Computed values

We ran DFT-PBEsol on ZnPd<sub>2</sub>Mg<sub>6</sub> (P-3m1) and found that its elastic stiffness constant C<sub>33</sub> is 124.9 GPa, its elastic stiffness constant C<sub>44</sub> is 23.25 GPa, its Poisson's ratio ν<sub>H</sub> in the Hill approximation is 0.305, its polycrystalline longitudinal elastic wave velocity v<sub>l</sub> is 4.823 km s⁻¹, its v<sub>t</sub> (polycrystal) is 2.552 km s⁻¹ and its Debye temperature from elastic constants is 326.6 K.